ZnSeF [C2]
functional: HSE06
smallest first-neighbour distance of fluorine: 1.928 Å
longest F bond length in the first coordination shell: 1.942 Å

RbNaCdF₆ [P312], under +3% shear between [112̄0] and [0001]
functional: r²SCAN
remark: doubtful: two programs disagree under PBEsol
smallest first-neighbour distance of fluorine: 2.052 Å